At the a mean-field microkinetic model on r2SCAN+rVV10//rev-vdW-DF2 (worse than guessing on published processes) level, thermal ALD of Rh on Rh(111) from Rh(EtCp)(cod), then chd (doses: 10 Pa for 2 s then 100 Pa for 10 s, with 5 s purges, chd: 1,3-cyclohexadiene, cod: 1,5-cyclooctadiene) (remark: this model missed its lab check; the model has no sink for the precursor's carbon, so any that stays limits growth; the slab's lower magnetic state isn't used; no growth of Rh; that may be false, as this functional puts deposition too far uphill) shows a net Rh growth per cycle (100 °C) of 0.00 atoms/nm².